Computed values

According to r2SCAN+rVV10, orthorhombic As$_4$BaSr$_2$ (#43) has an atomic volume of 30 Å³ per atom.

According to r2SCAN meta-GGA, monoclinic FeSSb (#14) has an elastic constant C$_{44}$ of 98.5 GPa, an elastic constant C$_{55}$ of 91.1 GPa, an elastic constant C$_{66}$ of 116 GPa, an elastic constant C$_{15}$ of 9.7 GPa, an elastic constant C$_{25}$ of -17.9 GPa and an elastic constant C$_{35}$ of -16.6 GPa.

According to r2SCAN meta-GGA, tetragonal Bi$_2$IO$_4$Y (#123) has a ratio of bulk modulus to shear modulus of 1.76, a longitudinal speed of sound of 4.05 km/s, a v$_t$ of 2.30 km/s, a v$_m$ of 2.56 km/s, a Debye temperature θ$_D$ of 288 K and an amorphous limit of the lattice thermal conductivity of 0.69 W m⁻¹ K⁻¹.

According to r2SCAN meta-GGA, orthorhombic GeLaPt$_2$ (#63) has a Pt–Ge nearest-neighbor distance of 2.46 Å and a La–Pt nearest-neighbor distance of 3.15 Å.

At the r2SCAN meta-GGA level, hexagonal BaLa$_2$Zn$_6$ (#191) shows a bandwidth of hyperbolic dispersion of 0.00 eV and an average imaginary part of the interband relative permittivity (800–2500 nm) of 39.

According to r2SCAN+rVV10, Cs2NaAlBi2 (Ibam) has a mean Bader atomic volume of cesium of 43.5 Å3, a mean Bader atomic volume of sodium of 11.0 Å3, a mean Bader atomic volume of aluminum of 14.6 Å3 and a mean Bader atomic volume of bismuth of 58.7 Å3.

At the r2SCAN meta-GGA level, filled skutterudite CeFe4As12 shows an atomic volume of 17 Å³ per atom.

According to r2SCAN+rVV10 shifted to the HSE06 gap, monoclinic CaO$_3$Se (#14) has a principal refractive index at 589 nm (axis close to the bc-plane normal) of 1.69, a refractive index along the b axis at 589 nm of 1.77 and a refractive index n for 589 nm light polarised at 9° to the c axis of 1.82.

According to r2SCAN meta-GGA, rhombohedral AmINa$_2$O$_6$ (#148) has a magnetic moment on the americium atom of 5.37 μB.

At the r2SCAN+U shifted to the HSE06 gap level, monoclinic F$_6$GaInTi (#5) shows a refractive index n for 589 nm light polarised at 38° to the c axis of 1.85, a refractive index along the b axis at 589 nm of 1.87 and a refractive index for 589 nm light polarised at an angle of 46° to the a-axis of 1.94.

At the r2SCAN+rVV10 level, Fr2LiGdCl6 (Fm-3m) shows an atomic volume of 29 Å³ per atom.

According to r2SCAN meta-GGA, Sc6NiGa3 (P21/m) has a mean Bader effective charge Q$_B$ of Sc of 1.33 e, a mean Bader effective charge Q$_B$ of Ni of -2.56 e and a mean Bader effective charge Q$_B$ of Ga of -1.81 e.

According to r2SCAN meta-GGA, RhIrCu (P4/nmm) has a g(E$_F$) of 0.85 per eV per atom.

According to r2SCAN meta-GGA, Yb2Pd3Ge5 (Ibam) has an elastic constant C$_{11}$ of 153 GPa, an elastic constant C$_{12}$ of 89.8 GPa, an elastic constant C$_{13}$ of 73.7 GPa, an elastic constant C$_{22}$ of 147 GPa, an elastic constant C$_{23}$ of 85.7 GPa and an elastic constant C$_{33}$ of 133 GPa.

At the r2SCAN+rVV10 level, monoclinic C$_{12}$H$_8$Eu$_2$N$_4$O$_{14}$ (#15) shows an effective mass of electrons in the layer plane of 22 m_e, an electron DOS mass m$_{de}$ of 9.1 m_e, a 300 K effective density of conduction-band states N$_C$ of 6.9e+20 cm^-3, a ΔE to next CB (same spin) of 0.00 eV, a ΔE from CBM to opposite-spin CBM of 3.10 eV and an effective mass (holes) of 4.8 m_e.

At the r2SCAN meta-GGA level, monoclinic C$_3$Ce$_2$Mo$_2$ (#12) shows a g(E$_F$) of 0.66 per eV per atom.

At the r2SCAN meta-GGA level, Ba2Au4Zn3Ge (P-4m2) shows an imaginary part of the interband dielectric function at 0.5 eV of 75, an imaginary part of the interband dielectric function at 0.75 eV of 53, an imaginary part of the interband dielectric function at 1 eV of 42, an imaginary part of the interband dielectric function at 1.25 eV of 37, an imaginary part of the interband dielectric function at 1.5 eV of 28 and an imaginary part of the interband dielectric function at 2 eV of 20.

According to r2SCAN+rVV10, monoclinic Br$_3$DyHoN (#12) has a mean Bader atomic volume of dysprosium of 15.6 Å3, a mean Bader atomic volume of holmium of 15.1 Å3, a mean Bader atomic volume of nitrogen of 17.0 Å3 and a mean Bader atomic volume of bromine of 34.1 Å3.

At the r2SCAN meta-GGA level, tetragonal As$_3$Ca$_2$CuPt$_4$ (#115) shows a volume-normalised absorption cross-section of a small spherical particle in water over 400–700 nm of 20 μm²/μm³ and a volume-normalised absorption cross-section of a small spherical particle in water over 700–1350 nm of 8.1 μm²/μm³.

According to GW (G0W0 from r2SCAN), cubic SSe$_3$Zn$_4$ (#215) has a theoretical electronic band gap of 2.9 eV.

According to r2SCAN meta-GGA, trigonal BiO$_8$ScV$_2$ (#164) has an elastic constant C$_{11}$ of 157 GPa, an elastic constant C$_{12}$ of 89.8 GPa, an elastic constant C$_{13}$ of 73.3 GPa, an elastic constant C$_{33}$ of 170 GPa, an elastic constant C$_{44}$ of 24.8 GPa and an elastic constant C$_{14}$ of 8.5 GPa.

At the r2SCAN+rVV10 level, tetragonal AcNaSe$_2$ (#141) shows a m$_e$* of 0.66 m_e.

At the r2SCAN meta-GGA level, orthorhombic Cu$_2$EuSn$_4$Sr (#38) shows a Cu–Sn nearest-neighbor distance of 2.53 Å, a Eu–Sn nearest-neighbor distance of 3.44 Å and a Sr–Sn nearest-neighbor distance of 3.45 Å.

According to HSE06 hybrid DFT, monoclinic FHoO$_3$Se (#14) (remark: 4f levels left out) has a theoretical electronic band gap of 5.9 eV.

At the r2SCAN meta-GGA level, trigonal BaBiO$_6$Pt (#149) shows an E$_{form}$ of -1.3 eV per atom.

At the r2SCAN meta-GGA level, triclinic AlAs$_2$KO$_7$ (#2) shows a m$_e$* of 0.52 m_e.

According to r2SCAN meta-GGA, hexagonal AuC$_2$V$_4$Zn (#187) has an elastic constant C$_{11}$ of 351 GPa, an elastic constant C$_{12}$ of 97.7 GPa, an elastic constant C$_{13}$ of 118 GPa, an elastic constant C$_{33}$ of 315 GPa and an elastic constant C$_{44}$ of 89.0 GPa.

At the r2SCAN meta-GGA level, YFe3Si2 (P6/mmm) shows a net magnetic moment μ of 0.0 μB per atom.

At the r2SCAN+rVV10 level, trigonal Br$_6$NaNpTl (#163) shows an electron DOS mass m$_{de}$ of 13 m_e, a 300 K effective density of conduction-band states N$_C$ of 1.1e+21 cm^-3, a ΔE to next CB (same spin) of 0.00 eV, a ΔE from CBM to opposite-spin CBM of 0.62 eV, an effective mass (holes) of 2.1 m_e and a density of states effective mass of holes of 1.1 m_e.

At the r2SCAN meta-GGA level, monoclinic Ga$_3$PtY$_3$ (#12) shows a density of states at the Fermi level with spin-orbit coupling of 0.47 per eV per atom.

At the r2SCAN meta-GGA level, monoclinic AlLa$_2$Ni$_6$Si (#12) shows an imaginary part of the interband dielectric function at 3 eV of 11 and an imaginary part of the interband dielectric function at 5 eV of 7.0.

According to r2SCAN meta-GGA, tetragonal AgPd$_3$Sc$_4$ (#123) has a main component V$_{zz}$ of the EFG tensor at Ag of 1.95 ×10²¹ V/m² and an asymmetry parameter of the electric field gradient at Ag of 0.00.